tetragonal Ti3CN2 (I4/mmm) / vdW-DF-C09 (remark: doubtful: it includes the strain energy of another functional's geometry) / energy of formation: -1.9 eV/atom
orthorhombic CsRbLi4BiSb (Pmm2) / PBEsol / energy of formation: -0.5 eV/atom
BaLaNi2As2 (P-3m1) / LDA (remark: doubtful: it includes the strain energy of another functional's geometry) / energy of formation: -0.9 eV/atom
SnB2TiO6 (R-3) / revTPSS / energy of formation: -2.3 eV/atom